First-principles data

| Compound | Space group | System | Functional | Remark | Result |
|---|---|---|---|---|---|
| NbMoPt4 | Pmmm | - | PET-OMat-S (machine-learned potential) | - | volume 16 Å³/atom |
| Tl2ReCl6 | Fm-3m | (111) slab, 16.9 Å film | HISS | not the ground state | calculated band gap 3.5 eV |